With r2SCAN+rVV10, we obtain for the (100) surface of Na2Zn2S3 [C2/c] a surface energy per unit area of 0.50 J m⁻².

With DFT (r2SCAN), we obtain for the (11$\bar{2}$0) surface of HfTiAl [P6$_3$/mmc, No. 194] a surface energy per unit area of 2.02 J m⁻².

With r2SCAN+rVV10, we obtain for the (112) surface of La$_2$Zn$_5$Al [Cmcm, No. 63] a surface energy per unit area of 1.28 J m⁻².

With DFT (r2SCAN), we obtain for the (001) surface of CoP (cobalt monophosphide) [Pnma, No. 62] a surface energy per unit area of 1.27 J m⁻².

Calculations on the (001) surface of Ca$_3$Ni$_2$Ge$_3$ [Cmcm, No. 63] (without spin polarization) with DFT (PBEsol) yield a surface energy per unit area of 0.83 J m⁻².

With DFT (r2SCAN), we obtain for the (213) surface of Fe$_2$O(PO$_4$) [C2/c, No. 15] a surface energy per unit area of 1.21 J m⁻².

Calculations on the (111) surface of LiLaBi$_2$ [P4/nmm, No. 129] with DFT (r2SCAN) yield a surface energy per unit area of 0.72 J m⁻².

With r2SCAN+U+rVV10, we obtain for the (310) surface of CuB4O7 [Cmcm] a surface energy per unit area of 1.00 J m⁻².

With DFT (r2SCAN), we obtain for the (111) surface of Pd$_2$Sb [Cmc2$_1$, No. 36] a surface energy per unit area of 0.91 J m⁻².

With DFT (r2SCAN), we obtain for the (101) surface of ScCo$_2$Ni$_2$InSn$_2$ [P$\bar{4}$m2, No. 115] a surface energy per unit area of 1.24 J m⁻².

With DFT (r2SCAN), we obtain for the (21$\bar{3}$0) surface of Ta$_2$V$_3$Ge [P6$_3$/mmc, No. 194] a surface energy per unit area of 2.59 J m⁻².

Calculations on the (01-11) surface of Ho2AuZn16 [R3m] with DFT (r2SCAN) yield a surface energy per unit area of 1.25 J m⁻².

Calculations on the (110) surface of Mg2CdZnS4 [Pmn21] with r2SCAN+rVV10 yield a surface energy per unit area of 0.66 J m⁻².

Calculations on the (131) surface of Th$_3$RuTe$_2$ [C2/m, No. 12] with DFT (r2SCAN) yield a surface energy per unit area of 0.77 J m⁻².

With DFT (r2SCAN), we obtain for the (100) surface of FeSi-type ruthenium monosilicide [P2$_1$3, No. 198] a surface energy per unit area of 2.27 J m⁻².

With r2SCAN+rVV10, we obtain for the (111) surface of Na2Sn2Se3 [I213] (remark: may be polar) a surface energy per unit area of 0.45 J m⁻².

With DFT (r2SCAN), we obtain for the (211) surface of KAlTe2 [I4/mcm] a surface energy per unit area of 0.27 J m⁻².

With r2SCAN+rVV10, we obtain for the (110) surface of Rb$_3$BP$_2$ [C2/c, No. 15] a surface energy per unit area of 0.31 J m⁻².

With DFT (r2SCAN), we obtain for the (110) surface of α-SrSiO3 [C2/c] a surface energy per unit area of 0.86 J m⁻².

With DFT (r2SCAN), we obtain for the (10-10) surface of TiCr3Al2C2 [P3m1] a surface energy per unit area of 1.95 J m⁻².

With DFT (r2SCAN), we obtain for the (10-11) surface of K2GeF6 [P63mc] a surface energy per unit area of 0.26 J m⁻².

Calculations on the (210) surface of TiNiZn2 [F-43m] (no spin) with DFT (r2SCAN) yield a surface energy per unit area of 1.94 J m⁻².

With DFT (r2SCAN), we obtain for the (211) surface of DyAl$_3$ [Pm$\bar{3}$m, No. 221] a surface energy per unit area of 1.19 J m⁻².

With DFT (r2SCAN), we obtain for the (010) surface of Hf$_3$Fe$_2$Si$_3$ [Cmcm, No. 63] a surface energy per unit area of 1.89 J m⁻².

With r2SCAN+rVV10, we obtain for the (010) surface of Li2ZnSnSe4 [Pc] a surface energy per unit area of 0.39 J m⁻².

With DFT (r2SCAN), we obtain for the (115) surface of W$_4$Re [Fmmm, No. 69] a surface energy per unit area of 3.42 J m⁻².

With RPBE, we obtain for the (10$\bar{1}$1) surface of hexagonal Pd$_2$Ge a surface energy per unit area of 0.98 J m⁻².

With DFT (r2SCAN), we obtain for the (0001) surface of Mg$_2$InN [P6$_3$/mmc, No. 194] a surface energy per unit area of 0.70 J m⁻².

Calculations on the (112) surface of HfVW [Imma, No. 74] with DFT (r2SCAN) yield a surface energy per unit area of 2.79 J m⁻².

Calculations on the (111) surface of Cu$_3$Ga [Pm$\bar{3}$m, No. 221] with DFT (r2SCAN) yield a surface energy per unit area of 1.24 J m⁻².

Calculations on the (001) surface of Ag$_2$CdSnSeS$_3$ [Cm, No. 8] with DFT (r2SCAN) yield a surface energy per unit area of 0.26 J m⁻².

Calculations on the (11$\bar{2}$3) surface of ScAuGe [P6$_3$mc, No. 186] with DFT (r2SCAN) yield a surface energy per unit area of 1.35 J m⁻².